We ran hybrid DFT (HSE06) on orthorhombic CsSH (space group Pnna) and found that its magnetic moment is 0.00 μB per atom.
We ran r2SCAN+rVV10 on orthorhombic ordered Cs0.5Li0.5I (space group Cmc21) and found that its magnetic moment is 0.00 μB per atom.
We ran DFT (r2SCAN) on LiMgZnAlS4 (space group Pc) and found that its magnetic moment is 0.00 μB per atom.
We ran r2SCAN+rVV10 on cubic GdCs3F6 (space group Ia-3) (remark: the magnetic order is undecided) and found that its magnetic moment is 0.70 μB per atom.
When trigonal Gd3H2C3O11 (space group P3) is calculated with hybrid DFT (HSE06) (remark: the magnetic order is undecided), the magnetic moment is 0.37 μB per atom.
We ran r2SCAN+rVV10 on hexagonal Sn9Ni27CsTe18 (space group P-6m2) and found that its magnetic moment is 0.00 μB per atom.
When tetragonal TiMgCu2Te4 (space group P-42m) is calculated with r2SCAN+rVV10, the magnetic moment is 0.00 μB per atom.
We ran r2SCAN+rVV10 on Cd5Te4S (space group R3m) and found that its magnetic moment is 0.00 μB per atom.
When RaPb2TeSe2 (space group Cmcm) is calculated with r2SCAN+rVV10, the magnetic moment is 0.00 μB per atom.
When orthorhombic Zn2SiO5 (space group Imm2) is calculated with DFT (r2SCAN), the magnetic moment is 0.00 μB per atom.
When MoZn3In8Sn4Sb15Se (space group Cm) is calculated with r2SCAN+rVV10 (remark: the magnetic order is undecided), the magnetic moment is 0.09 μB per atom.
We ran DFT (r2SCAN) on HfZr2Al12C12 (space group P-3m1) and found that its magnetic moment is 0.00 μB per atom.